HISS predicts that V_Si^{0} in SiBi3O7 (No. 173) (calculated in a cell of 44 atoms) has a density of states within about 0.4 eV of the Fermi energy of 0.000 states/eV per atom.

DFT (LDA) predicts that Li substituting for Cu (site 1 of 2) in Cu3SbSe4 (I-42m) (1 in 12) (remark: doubtful: it includes the strain energy of another functional's geometry) has a ΔE_sub of -1.8 eV.

DFT-PBEsol predicts that the lanthanum bismuth telluride La2BiTe (No. 166) has a lowest optical phonon frequency at Γ (imaginary shown as negative) of 96.38 1/cm.

RS-DDH predicts that a neutral P-on-Sb antisite in Al6P2As3Sb (P3m1) (48-atom cell) has a calculated max. energy gap near E_F of 1.528 eV and a calculated energy separation between the highest filled and lowest empty states of 1.528 eV.

DFT-HSE06 gives the (1 1 0) surface of Ti2TaRh3 intermetallic (No. 123) (t_film = 8.2 Å) a density of states within about 0.2 eV of the Fermi energy of 0.533 states/eV per atom.

r²SCAN-L gives a neutral Cu interstitial in YSO (Cmce) (36-atom cell) (remark: doubtful) a total magnetic moment per cell of 0.333 Bohr magnetons and a maximum site-projected spin moment of 0.089 Bohr magnetons.

DFT-HSE06 predicts that Te_Se^{0} (site 1 of 2) in Zn3Se2Te (No. 156) (calculated in a cell of 24 atoms) has a calculated max. energy gap near E_F of 1.657 eV and a calculated energy separation between the highest filled and lowest empty states of 1.657 eV.

DFT-PBEsol gives TmHg (Pm-3m) a density of states within about 0.2 eV of the Fermi energy of 4.465 states/eV per atom, an average electron speed at the Fermi level of 0.873 10⁵ m/s, a spin polarization around the Fermi energy of -87.55 % and a maximum site-projected spin moment of 1.273 Bohr magnetons.

PET-OMat-S (machine-learned potential) predicts that the (0 0 1) surface of scandium manganese germanide ScMnGe (No. 129) (t_film = 6.7 Å) has a surface energy of 0.7 J/m2.

DFT-PBEsol gives Zn_Cu in MgNi2Cu3 intermetallic (No. 12) (1 out of 18) a density of states within about 0.4 eV of the Fermi energy of 0.641 states/eV per atom.

DFT-HSE06 predicts that the (11-20) surface of barium platinum aluminum phosphide Ba2Pt6AlP (No. 166) (t_film = 9.8 Å) has a density of states within about 0.2 eV of the Fermi energy of 0.422 states/eV per atom.

DFT-r2SCAN predicts that the (1 0 0) surface of RuRhCo intermetallic (No. 107) (t_film = 9.2 Å) has a density of states within about 0.2 eV of the Fermi energy of 1.215 states/eV per atom, a spin polarization around the Fermi energy of -7.30 % and a maximum site-projected spin moment of 2.027 Bohr magnetons.

DFT-r2SCAN predicts that Li_Mg (site 1 of 2) in Mg3HfAu4 intermetallic (No. 123) (1 out of 12) has a lattice constant a of 3.231 Å, a length of lattice vector c of 13.66 Å, a mean dopant-site bond length (CN = 8) of 2.760 Å and a per-atom volume change ΔV/V_0 of -0.866 %.

DFT-r2SCAN gives Au substituting for Ni (next to 4 Mo and 8 Pt) in MoPt4Ni3 (C2/m) (1 in 12) a lattice constant a of 5.443 Å, a b-axis lattice constant of 5.449 Å, a length of lattice vector c of 7.975 Å, a mean dopant-site bond length (CN = 12) of 2.766 Å and a per-atom volume change ΔV/V_0 of 1.731 %.

DFT-PBEsol predicts that CsKScInO4 (P-1) has a formation enthalpy of -2.1 eV per atom.

DFT-PBEsol predicts that SnGe5SSe5 (No. 6) (remark: doubtful: it relaxed to a cell whose proportions differ from the given one's by over 8%) has a mean atomic volume of 22 Å^3/atom.

rVV10 predicts that the (0001) surface of magnesium nickel oxide MgNiO3 (No. 148) (t_film = 9.0 Å) has an EA of 6.2 eV.

vdW-DF-C09 predicts that a sheet of Sc2PTe2 (No. 166) (1-layer) (remark: doubtful: it includes the strain energy of another functional's geometry) has a formation enthalpy of -1.1 eV per atom.

MACE-MPA-0 (machine-learned potential) predicts that ScCo2Sn (P4/mmm) has a G_Hill of 55.17 GPa, a VRH Young's modulus of 143.1 GPa, an elastic stiffness constant C11 of 194.4 GPa, an elastic stiffness constant C12 of 75.45 GPa, an elastic stiffness constant C13 of 89.78 GPa and an elastic stiffness constant C33 of 161.3 GPa.

DFT-r2SCAN predicts that Eu substituting for Sr (next to 12 Rh and 6 Zn) in Sr2Rh5Zn5 (Pmmm) (1 in 4) has a ΔE_sub of -0.4 eV.

DFT-HSE06 predicts that V_Ga^{0} (14-fold site) in ScRh4Ga3 intermetallic (No. 166) (calculated in a cell of 32 atoms) has a density of states within about 0.4 eV of the Fermi energy of 0.169 states/eV per atom.

BEEF-vdW gives V3N2 (R-3c) a density of states within about 0.4 eV of the Fermi energy of 0.717 states/eV per atom.

DFT-PBEsol predicts that a (110) film of titanium ruthenium germanide TiRu2Ge (about 8 Å thick, with silicon in place of the outermost germanium) has a work function of 4.5 eV.

rev-vdW-DF2 gives Ga substituting for Ge (8-fold site) in Sr5Ge3 (I4/mcm) (1 in 12) (remark: doubtful: it includes the strain energy of another functional's geometry) a ΔE_sub of 0.8 eV.

DFT-r2SCAN predicts that Bi substituting for Pt (next to 3 Se and 3 Te) in a sheet of Pt3Se4Te2 (1 in 9) (remark: doubtful) has an EA of 4.7 eV.

DFT-PBEsol predicts that Pd_Ir in calcium zirconium iridium silicide CaZrIr4Si4 (No. 123) (1 out of 12) has a density of states within about 0.4 eV of the Fermi energy of 0.329 states/eV per atom.

DFT-r2SCAN predicts that neutral vanadium on the Ti site in zirconium titanium vanadium carbide Zr2Ti2VC5 (No. 166) (calculated in a cell of 40 atoms) has an average outward relaxation of the first-neighbor shell around the defect of -0.034 Å and a maximum host-atom displacement Δr_max of 0.034 Å.

mBEEF gives Ta5Al intermetallic (No. 10) a density of states within about 0.4 eV of the Fermi energy of 0.931 states/eV per atom.

PET-OMAD-S (machine-learned potential) predicts that Ga2ScAl3N4P2 (Cm) has a formation enthalpy of -0.7 eV per atom.

LDA+U gives V_Se^{0} in FeSeO3F (No. 14) (calculated in a cell of 48 atoms) (remark: not the ground state) a total magnetic moment per cell of 40 Bohr magnetons and a maximum site-projected spin moment of 4.196 Bohr magnetons.

r²SCAN+rVV10 predicts that the (1 1 0) surface of MnFe2PdNi2 intermetallic (No. 123) (t_film = 3.7 Å) (remark: doubtful) has a spin polarization around the Fermi energy of -66.53 %.

r²SCAN+SOC predicts that the (1 0 0) surface of Ca2Pt2Sn intermetallic (No. 71) (t_film = 4.4 Å) (remark: doubtful: it includes the strain energy of another functional's geometry) has a surface energy of 1.0 J/m2.